Within LAK on r2SCAN geometries, Ce_Ga-doped α-Ga2O3 (R-3c) at 6.25% Ga-site occupancy (2.6×10^21 cm^-3) (periodic array of neutral dopants, at the undoped r2SCAN lattice, no spin-orbit coupling) (remark: not checked against measurements; dopant states pin the Fermi level, so the carrier count is an estimate) is found to have a mean energy of the lowest majority-spin Ce f level in the conduction band (above the valence band edge) of 4.33 eV, a bottom of the lowest majority-spin Ce f level in the conduction band (above the valence band edge) of 4.27 eV, a top of the lowest majority-spin Ce f level in the conduction band (above the valence band edge) of 4.34 eV, a filling of the lowest majority-spin Ce f level in the conduction band of 94 % and a share on Ce of the lowest majority-spin Ce f level in the conduction band of 97 %.